Simulation summary

* Co2Al2Si in P-3m1, (11-20) surface, no spin: r²SCAN surface energy 2.1 J m-2
* NiGa4Al5 in P4/mmm, (105) surface, no spin: r²SCAN surface energy 0.8 J m-2
* (001)-oriented tetragonal Y2ScAlO surface in P4/mmm: r²SCAN surface energy 1.3 J m-2
* (331)-oriented cubic ordered CaIn0.5Ga0.5 surface in Fm-3m: PBEsol surface energy 0.8 J m-2